r2SCAN gives Dy2TeS2 (Immm, orthorhombic) (remark: 4f moments left out) a net magnetization of 0.00 Bohr magnetons per atom.
PBEsol gives Ta4Nb2C5 (C2/m, monoclinic) a shear modulus of 183 GPa and a modulus of elasticity of 451 GPa.
r2SCAN gives Mn2V3O8 (40-1) (C2/m, monoclinic) a γ_surf of 0.83 J/m².
LDA predicts that OsSi (Pm-3m) has a shear modulus of 149 GPa and a modulus of elasticity of 389 GPa.
r2SCAN gives Li5GaGe2O8 (P21, monoclinic) an atomic volume of 10.8 Å3/atom.
r2SCAN+rVV10 gives ε-InSe (10-12) (P-6m2, hexagonal) (remark: may be polar) a γ_surf of 0.68 J/m².
r2SCAN+rVV10 gives La2IrGa (P21/m, monoclinic) a net magnetization of 0.00 Bohr magnetons per atom.
r2SCAN+U predicts that CeNi(BO3)2 (R-3, rhombohedral) has a maximum local magnetic moment of 1.72 μ_B, a magnetization of 0.00 T and an energy change from FM to the most stable non-FM ordering of -1 meV per magnetic atom.
the study of adsorption in HSE06+D4 (starting from r2SCAN's structures) predicts that the (114) surface of Ni5Zn2Si (I4/mmm) has a hydrogen adsorption energy E_ads at the HSE06-D4 level of -0.97 eV, a sulfur adsorption energy E_ads at the HSE06-D4 level of -2.17 eV and a ΔE_H* − ΔE_S* at the HSE06-D4 level of 1.20 eV.
DD-r2SCANH with spin-orbit coupling gives ordered InAs0.5P0.5 (P-4m2, tetragonal) a DD-r²SCANH E_g(min. direct) − E_g(fundamental) of 0.00 eV.
the study of a defect in HSE06 (with r2SCAN's lattice and size correction) predicts that a substitutional La impurity at the Ca site (LaCa) in CaTiGeO5 (C2/c, monoclinic) has a depth of the deepest CTL from the closest band edge (HSE06 hybrid functional) of 0.44 eV and an E_C − E_D of the dopant (HSE06) of 0.44 eV.
PBEsol predicts that Ta4Ni9Cu3 (Pmm2, orthorhombic) has a formation energy per atom of -0.28 eV/atom.